DFT results

Within DFT-r2SCAN, Sc8Ti13C19 (P3) is found to have a formation energy of -0.77 eV per atom.

Within DFT-r2SCAN, Na5SiP3 (P2_1/c) is found to have a formation energy of -0.55 eV per atom.

Within r2SCAN+rVV10, KSc24Te27 (P-62m) is found to have a formation energy of -1.38 eV per atom.

Within DFT-r2SCAN, BaZn2Si2 (I4/mmm) is found to have a formation energy of -0.35 eV per atom.

Within revTPSS, W2Cr3Ga (P63/mmc) is found to have a formation energy of -0.02 eV per atom.

Within DFT-HSE06, Ni7O8 (Cmmm) is found to have a formation energy of -1.35 eV per atom.

Within r2SCAN+rVV10, CuInTe2 (I-42d) is found to have a formation energy of -0.33 eV per atom. Measurements on it find a formation enthalpy of -107.1 kJ/mol.

Within DFT-r2SCAN, CsW6N9 (P-62m) is found to have a formation energy of -0.45 eV per atom.